Calculated properties

Within r²SCAN shifted to the HSE06 gap, K₄ReO₄ in C2/m is found to have a refractive index at 589 nm (at 6° from a) of 1.79, a refractive index at 589 nm (at 24° from c) of 1.88 and a refractive index at 589 nm (at 10° from b) of 1.94.

Within r²SCAN+rVV10, Ta₂Sb₅S₁₂ in C2/m is found to have a resistivity times mean free path along worst axis of 337 ×10⁻¹⁶ Ω m².

Zr₂AlSi₂ in Immm was studied in r²SCAN, where its nearest neighbours (Si–Si) equals 2.38 Å, its nearest neighbours (Al–Si) equals 2.52 Å and its nearest neighbours (Zr–Si) equals 2.81 Å.

NpSnBr5 in P21/m was studied in r²SCAN+rVV10, where its site moments (Np) equals 3.72 μB.

Within r²SCAN+U, TiV₁₅O₂₄ in P1 is found to have an electron density of states mass of 6.2 m_e, an effective density of conduction states at 300 K of 3.9e+20 per cm³, a distance to the next conduction band of its spin of 0.06 eV, a distance to the conduction bottom of the other spin of 0.28 eV, a hole mass of 2.9 m_e and a hole density of states mass of 3.7 m_e.

Within r²SCAN+rVV10, darapskite (Na₃(NO₃)(SO₄)·H₂O) is found to have a formation energy of -1.50 eV per atom.

CsAgHBr₃ in C2/m was studied in r²SCAN+rVV10, where its electron density of states mass equals 0.56 m_e, its effective density of conduction states at 300 K equals 1e+19 per cm³, its distance to the next conduction band equals 1.13 eV, its hole mass equals 1.6 m_e, its hole density of states mass equals 2.5 m_e and its effective density of valence states at 300 K equals 1e+20 per cm³.

Within r²SCAN, SrMnPF in P4/nmm is found to have a nearest neighbours (Mn–P) of 2.45 Å and a nearest neighbours (Sr–F) of 2.47 Å.